RPBE//r2SCAN+rVV10 gives the etch step *MoBr2 + *Br → MoBr3(g) (the Mo is an adatom, and takes Br from the terrace) on Mo(110) with 0.9 Br per nm² on its terrace (1.12 nm² cell) (remark: not checked against measurements; other bonds change too; the open-shell product is less sure) a reaction energy including product desorption of 4.46 eV and an E_des(product) of 3.88 eV. optB88-vdW//rev-vdW-DF2 gives the elementary step cyclo[C(CH(CH₃)₂)CHCHC(CH₂)CHCH]* + O* -> cyclo[C(C(CH₃)₂)CHCHC(CH₂)CHCH]* + OH* on the Ru(0001) surface (remark: not checked against measurements) a reaction energy for separately adsorbed reactants and products of 0.60 eV.